{"compound": "Au₃La₅", "space_group": "P6₃/mcm", "method": "r2SCAN meta-GGA", "Drude plasma frequency [eV]": 2.27, "RMS Fermi velocity [×10⁵ m/s]": 2.50, "ρλ [×10⁻¹⁶ Ω m²]": 26.6, "plasma frequency along the direction where it is lowest [eV]": 1.97, "maximum plasma frequency [eV]": 2.78, "ρ × λ (best axis) [×10⁻¹⁶ Ω m²]": 20.1}
{"compound": "CsBaRhH6", "space_group": "F-43m", "method": "r2SCAN meta-GGA", "cell volume per atom [A^3/atom]": 16.3}
{"compound": "CoV₆Ge", "space_group": "Pm-3", "method": "r2SCAN meta-GGA", "Co NQCC (absolute value) [MHz]": 11.6, "highest nuclear quadrupole resonance frequency of cobalt [MHz]": 2.43, "Ge-site V_zz [×10²¹ V/m²]": 0.35, "asymmetry parameter of the electric field gradient at Ge": 0.30, "Ge NQCC (absolute value) [MHz]": 1.66, "highest nuclear quadrupole resonance frequency of germanium [MHz]": 0.274}
{"compound": "Sn₃Se₃S", "space_group": "Cmcm", "method": "r²SCAN+rVV10", "DOS at the Fermi level (SOC included) [per eV per atom]": 0.43}
{"compound": "Zr9W4Ni", "space_group": "P63/mmc", "method": "r2SCAN meta-GGA", "computed E_gap [eV]": 0.00}
{"compound": "Pd₃BaP", "space_group": "P4/nmm", "method": "r2SCAN meta-GGA", "G [GPa]": 31.8, "E-modulus [GPa]": 86.2, "transverse contraction ratio": 0.36, "D_calc [g/cm³]": 8.22, "hydrostatic bulk modulus [GPa]": 97.4, "universal anisotropic index": 0.87}
{"compound": "Pd₂IrRu", "space_group": "R3m", "method": "r2SCAN meta-GGA", "Ru-site V_zz [×10²¹ V/m²]": 2.01, "asymmetry parameter of the electric field gradient at Ru": 0.00, "Ru NQCC (absolute value) [MHz]": 22.3, "highest nuclear quadrupole resonance frequency of ruthenium [MHz]": 6.70}
{"compound": "C₁₄H₁₂S₆", "space_group": "C2/c", "method": "r²SCAN+rVV10", "electron density-of-states effective mass [m₀]": 5.8, "effective density of states at the conduction band edge at 300 K [per cm³]": 3.5e+20, "energy separation to the next conduction band [eV]": 0.00, "hole eff. mass [m₀]": 1.6, "hole DOS effective mass [m₀]": 1.9, "N_V (300 K) [per cm³]": 6.8e+19}
{"compound": "V₂Bi₄O₁₁", "space_group": "P2₁", "method": "r2SCAN meta-GGA", "NN V–O separation [Å]": 1.68, "NN Bi–O separation [Å]": 2.09}
{"compound": "CuY₂Ge₂O₈", "space_group": "Cm", "method": "r2SCAN meta-GGA", "stiffness matrix element C11 [GPa]": 190, "stiffness matrix element C12 [GPa]": 91.5, "stiffness matrix element C13 [GPa]": 74.2, "stiffness matrix element C22 [GPa]": 275, "stiffness matrix element C23 [GPa]": 67.1, "stiffness matrix element C33 [GPa]": 139}
{"compound": "Ga₃Cr₄Ti₂C₃", "space_group": "C2/c", "method": "r2SCAN meta-GGA", "avg. Bader vol. (Ti) [Å^3]": 9.4, "avg. Bader vol. (Cr) [Å^3]": 9.8, "avg. Bader vol. (Ga) [Å^3]": 18.0, "avg. Bader vol. (C) [Å^3]": 10.6}
{"compound": "alpha-ZrBa₂F₈", "method": "r2SCAN meta-GGA", "cell volume per atom [A^3/atom]": 14.7}
{"compound": "Pt₂MgCaGe₂", "space_group": "P-3m1", "method": "HSE06 hybrid DFT", "computed E_gap [eV]": 0.00}
{"compound": "PdBa₃O", "space_group": "C2/c", "method": "r²SCAN+rVV10", "O-site V_zz [×10²¹ V/m²]": 0.64, "asymmetry parameter of the electric field gradient at O": 0.55, "O NQCC (absolute value) [MHz]": 0.396, "highest nuclear quadrupole resonance frequency of oxygen [MHz]": 0.113}
{"compound": "Al₃FeTa₂", "space_group": "P6₃/mmc", "method": "r2SCAN meta-GGA", "lightness (L*)": 77, "a* (CIELAB colour)": 1, "CIELAB b*": 0.00, "chroma in the CIE L*a*b* colour space": 1}
{"compound": "ZnRhCoV", "space_group": "F-43m", "method": "r2SCAN meta-GGA", "density of states at the Fermi level [per eV per atom]": 0.43}